{"compound": "orthorhombic Mn2Mo3TiB4", "space_group": "Amm2", "method": "DFT (r2SCAN)", "elastic modulus c11 [GPa]": 453, "elastic modulus c12 [GPa]": 166, "elastic modulus c13 [GPa]": 162, "elastic modulus c22 [GPa]": 483, "elastic modulus c23 [GPa]": 95.7, "elastic modulus c33 [GPa]": 464}
{"compound": "Mg3Pt12Al", "space_group": "P4/mmm", "method": "DFT (r2SCAN)", "lightness (L*)": 85, "redness (a*)": -4, "b* (CIELAB color)": 0.00, "CIE 1976 a,b chroma": 4}
{"compound": "CrO3", "space_group": "P21/c", "method": "r2SCAN+rVV10", "elastic modulus c44 [GPa]": 6.4, "elastic modulus c55 [GPa]": 9.3, "elastic modulus c66 [GPa]": 7.0, "elastic modulus c15 [GPa]": -1.2, "elastic modulus c25 [GPa]": -2.0, "elastic modulus c35 [GPa]": 2.5}
{"compound": "cubic BiCs3", "space_group": "Fm-3m", "method": "r2SCAN+rVV10", "computed direct gap E_g,dir with spin-orbit coupling included [eV]": 0.98}